cubic ordered Mg₀.₅Cd₀.₅Ag (Fm3̄m, #225), J ⟂ [11̄0] within the (110) surface plane, single crystal, Fuchs-Sondheimer-type diffuse surfaces with p = 0
functional: r2SCAN + a Boltzmann size-effect model
remark: not checked against measurements; its bulk resistivity comes from a calculation that missed its lab check
ρ(295 K) of a square wire, w = h = 5 nm: 20.9 uOhm cm
ρ(295 K) of a square wire, w = h = 10 nm: 12.8 uOhm cm
ρ(295 K) of a square wire, w = h = 20 nm: 8.59 uOhm cm

cubic AgLi₂Sn (F4̄3m, #216), no grain boundaries, completely diffuse surface scattering, orientation average
functional: r2SCAN with spin–orbit coupling + a Boltzmann size-effect model
remark: not checked against measurements; its bulk resistivity comes from a calculation that missed its lab check
ρ(295 K) of a square wire, w = h = 5 nm: 33.5 uOhm cm
ρ(295 K) of a square wire, w = h = 10 nm: 21.4 uOhm cm
ρ(295 K) of a square wire, w = h = 20 nm: 15.2 uOhm cm
ρ(295 K) of a square wire, w = h = 50 nm: 11.6 uOhm cm

tetragonal SiTa₂ (I4/mcm, #140), (101) surface orientation, [111̄] transport direction, no grain boundaries, purely diffuse surface scattering
functional: r2SCAN + a Boltzmann size-effect model
remark: not checked against measurements; its bulk resistivity comes from a calculation that missed its lab check
ρ(295 K) of a square wire, w = h = 5 nm: 72.5 uOhm cm
ρ(295 K) of a square wire, w = h = 10 nm: 55.6 uOhm cm
ρ(295 K) of a square wire, w = h = 20 nm: 47.0 uOhm cm

RuSb (Pnma), averaged over orientations, single crystal with fully diffuse surfaces
functional: RPBE + a Boltzmann size-effect model
remark: not checked against measurements; its bulk resistivity comes from a calculation that missed its lab check
ρ(295 K) of a square wire, w = h = 5 nm: 108 uOhm cm
ρ(295 K) of a square wire, w = h = 10 nm: 93.4 uOhm cm
ρ(295 K) of a square wire, w = h = 20 nm: 86.7 uOhm cm
ρ(295 K) of a square wire, w = h = 50 nm: 82.9 uOhm cm

tetragonal Mg₂Rh (I4/mmm, #139), (110) surface orientation, [11̄0] transport direction, no grain boundaries, purely diffuse surface scattering
functional: r2SCAN + a Boltzmann size-effect model
remark: not checked against measurements; its bulk resistivity comes from a calculation that missed its lab check
ρ(295 K) of a square wire, w = h = 5 nm: 33.9 uOhm cm
ρ(295 K) of a square wire, w = h = 10 nm: 20.3 uOhm cm
ρ(295 K) of a square wire, w = h = 20 nm: 13.4 uOhm cm

tetragonal ordered PtCd₀.₅Zn₀.₅ (P4/mmm, #123), J ⟂ [010] within the (101) surface plane, single crystal, Fuchs-Sondheimer-type diffuse surfaces with p = 0
functional: r2SCAN + a Boltzmann size-effect model
remark: not checked against measurements; its bulk resistivity comes from a calculation that missed its lab check
ρ(295 K) of a square wire, w = h = 5 nm: 22.2 uOhm cm
ρ(295 K) of a square wire, w = h = 10 nm: 12.6 uOhm cm
ρ(295 K) of a square wire, w = h = 20 nm: 7.69 uOhm cm

rhombohedral GeRh₃Y₂ (R3̄m, #166), J ⟂ [11̄01̄] within the (112̄0) surface plane, single crystal, Fuchs-Sondheimer-type diffuse surfaces with p = 0
functional: r2SCAN + a Boltzmann size-effect model
remark: not checked against measurements; its bulk resistivity comes from a calculation that missed its lab check
ρ(295 K) of a square wire, w = h = 5 nm: 61.1 uOhm cm
ρ(295 K) of a square wire, w = h = 10 nm: 45.3 uOhm cm
ρ(295 K) of a square wire, w = h = 20 nm: 37.5 uOhm cm

θ-CuGa2 (P4/mmm), (101) top surface, current along [010], single crystal with fully diffuse surfaces
functional: r2SCAN + a Boltzmann size-effect model
remark: not checked against measurements; its bulk resistivity comes from a calculation that missed its lab check
ρ(295 K) of a square wire, w = h = 5 nm: 18.0 uOhm cm
ρ(295 K) of a square wire, w = h = 10 nm: 12.3 uOhm cm
ρ(295 K) of a square wire, w = h = 20 nm: 9.32 uOhm cm